Ba2FeCl6 (P2_1/c, monoclinic) by r2SCAN+U+rVV10 shifted to the HSE06 gap => n(589 nm) at 11° from the a axis 1.81, n (E ∥ b, λ = 589 nm) 1.83, index of refraction at 589 nm for light polarized 45° from the c-axis 1.84
HfRuI6 (P-31m, trigonal) by r2SCAN+rVV10 shifted to the HSE06 gap => ordinary-ray index of refraction at a wavelength of 589 nm 2.46, index of refraction along c at a wavelength of 589 nm 2.84
Mn2VSbO6 (P2_1/c, monoclinic) by r2SCAN+U shifted to the HSE06 gap => index of refraction at 589 nm for light polarized 58° from the c-axis 2.05, n (E ∥ b, λ = 589 nm) 2.10, n(589 nm) at 25° from the a axis 2.12
ThH2I2 (R-3m) by r2SCAN+rVV10 shifted to the HSE06 gap => ordinary-ray index of refraction at a wavelength of 589 nm 2.58, index of refraction along c at a wavelength of 589 nm 2.57
RbNaMgO2 (C2/c, monoclinic) by r2SCAN shifted to the HSE06 gap => n (E ∥ b, λ = 589 nm) 1.67, index of refraction at 589 nm for light polarized 58° from the c-axis 1.69, n(589 nm) at 26° from the a axis 1.70
BiAl2S4 (P4/nnc, tetragonal) by r2SCAN shifted to the HSE06 gap + SOC => ordinary-ray index of refraction at a wavelength of 589 nm 2.81, index of refraction along c at a wavelength of 589 nm 2.78
Li2Ba2Pb7(P4O13)2(P2O7)2 (P-1) by r2SCAN shifted to the HSE06 gap + SOC => index of refraction at 589 nm for light polarized 42° from the c-axis 1.82, refractive index at 589 nm for light polarized at 43° to b 1.83, n(589 nm) at 47° from the a axis 1.84
AcZnPa2N5 (I4/mcm, tetragonal) by r2SCAN shifted to the HSE06 gap => ordinary-ray index of refraction at a wavelength of 589 nm 3.56, index of refraction along c at a wavelength of 589 nm 3.28
ZrSe2S (P21/m) by r2SCAN+rVV10 shifted to the HSE06 gap => refractive index at 589 nm nearly normal to the ab plane 3.10, n (E ∥ b, λ = 589 nm) 3.39, n(589 nm) at 7° from the a axis 3.65
AmCm3(PO4)4 (Cm, monoclinic) by r2SCAN shifted to the HSE06 gap => index of refraction at 589 nm for light polarized 41° from the c-axis 1.73, n (E ∥ b, λ = 589 nm) 1.73, n(589 nm) at 48° from the a axis 1.80
CsPH2Cl8 (P-1, triclinic) by r2SCAN+rVV10 shifted to the HSE06 gap => n(589 nm) at 39° from the a axis 1.75, refractive index at 589 nm for light polarized at 26° to b 1.76, index of refraction at 589 nm for light polarized 26° from the c-axis 1.81
Li2AcPuSe4 (P2/m) by r2SCAN+rVV10 shifted to the HSE06 gap => refractive index n for 589 nm light polarised nearly normal to the b–c plane 2.37, index of refraction at 589 nm for light polarized 6° from the c-axis 2.53, n (E ∥ b, λ = 589 nm) 2.60
TlBiSnS3 (P2_1/m, monoclinic) by r2SCAN+rVV10 shifted to the HSE06 gap => index of refraction at 589 nm for light polarized 23° from the c-axis 4.35, n(589 nm) at 19° from the a axis 4.65, n (E ∥ b, λ = 589 nm) 4.89
Tl2O (R-3m, rhombohedral) by r2SCAN+rVV10 shifted to the HSE06 gap => ordinary-ray index of refraction at a wavelength of 589 nm 2.96, index of refraction along c at a wavelength of 589 nm 2.95
NaAuI6 (P-1, triclinic) by r2SCAN+rVV10 shifted to the HSE06 gap => n(589 nm) at 42° from the a axis 2.42, index of refraction at 589 nm for light polarized 44° from the c-axis 2.89, n(589 nm) at 48° from the a axis 3.65
Ag3(PF6)Cl2 (C2/m, monoclinic) by r2SCAN shifted to the HSE06 gap => n(589 nm) at 34° from the a axis 1.67, n (E ∥ b, λ = 589 nm) 1.71, index of refraction at 589 nm for light polarized 38° from the c-axis 1.76
Tl2U2Se5 (Cmce, orthorhombic) by r2SCAN+rVV10 shifted to the HSE06 gap => RI at 589 nm (along a) 3.27, n (E ∥ b, λ = 589 nm) 3.56, index of refraction along c at a wavelength of 589 nm 3.47
Li3Dy2ErSe6 (C2/m, monoclinic) by r2SCAN shifted to the HSE06 gap => index of refraction at 589 nm for light polarized perpendicular to the ab-plane 2.53, n (E ∥ b, λ = 589 nm) 2.68, RI at 589 nm (along a) 2.68
ordered Cs0.25Rb0.25Na0.5Br (P2/m, monoclinic) by r2SCAN+rVV10 shifted to the HSE06 gap => n (E ∥ b, λ = 589 nm) 1.69, RI at 589 nm (along a) 1.69, index of refraction at 589 nm for light polarized perpendicular to the ab-plane 1.70
C15H15N5O2 (P-1, triclinic) by r2SCAN+rVV10 shifted to the HSE06 gap => n(589 nm) at 32° from the a axis 1.80, refractive index at 589 nm for light polarized at 42° to b 2.59, index of refraction at 589 nm for light polarized 26° from the c-axis 4.75
CuAlTeSe (Cc) by r2SCAN shifted to the HSE06 gap => n (E ∥ b, λ = 589 nm) 2.97, RI at 589 nm (along a) 2.97, index of refraction at 589 nm for light polarized perpendicular to the ab-plane 2.99
Fr2PBr5 (I4mm, tetragonal) by r2SCAN+rVV10 shifted to the HSE06 gap => ordinary-ray index of refraction at a wavelength of 589 nm 2.18, index of refraction along c at a wavelength of 589 nm 1.87
Li2AgCrCl6 (R3, rhombohedral) by r2SCAN+U shifted to the HSE06 gap => ordinary-ray index of refraction at a wavelength of 589 nm 2.00, index of refraction along c at a wavelength of 589 nm 2.02
KCu(HSeO3)2Br (P2/c) by r2SCAN shifted to the HSE06 gap => refractive index n for 589 nm light polarised nearly normal to the b–c plane 1.75, n (E ∥ b, λ = 589 nm) 1.76, index of refraction at 589 nm for light polarized 7° from the c-axis 1.88
EuMnOSe (Cmc2_1, orthorhombic) by r2SCAN shifted to the HSE06 gap => RI at 589 nm (along a) 2.90, n (E ∥ b, λ = 589 nm) 3.07, index of refraction along c at a wavelength of 589 nm 2.79
C40H28MnN2O6 (P-1, triclinic) by r2SCAN+rVV10 shifted to the HSE06 gap => n(589 nm) at 37° from the a axis 1.64, index of refraction at 589 nm for light polarized 34° from the c-axis 1.98, refractive index at 589 nm for light polarized at 18° to b 2.29
Ti(IO3)4 (P-1, triclinic) by r2SCAN shifted to the HSE06 gap => refractive index at 589 nm for light polarized at 27° to b 2.06, index of refraction at 589 nm for light polarized 30° from the c-axis 2.18, n(589 nm) at 21° from the a axis 2.30
Sr4NiO6 (R-3c, rhombohedral) by r2SCAN+U shifted to the HSE06 gap => ordinary-ray index of refraction at a wavelength of 589 nm 2.32, index of refraction along c at a wavelength of 589 nm 2.35
Gd2Ti4O11 (C2/c, monoclinic) by r2SCAN shifted to the HSE06 gap => refractive index n for 589 nm light polarised nearly normal to the b–c plane 2.17, n (E ∥ b, λ = 589 nm) 2.24, index of refraction at 589 nm for light polarized 6° from the c-axis 2.25
Na3Ti2VO6 (P-1, triclinic) by r2SCAN+U shifted to the HSE06 gap => refractive index at 589 nm for light polarized at 35° to b 1.99, index of refraction at 589 nm for light polarized 55° from the c-axis 2.75, n(589 nm) at 4° from the a axis 3.51
Lu6NpO12 (R-3) by r2SCAN shifted to the HSE06 gap => ordinary-ray index of refraction at a wavelength of 589 nm 2.10, index of refraction along c at a wavelength of 589 nm 2.05
LaAlO3 (C2/c, monoclinic) by r2SCAN shifted to the HSE06 gap => n(589 nm) at 11° from the a axis 1.79, n (E ∥ b, λ = 589 nm) 1.85, index of refraction at 589 nm for light polarized 26° from the c-axis 1.88; vs lab value: LaAlO3 (phase not stated): refractive index = 4.98 (at 299792 nm, at 1 THz)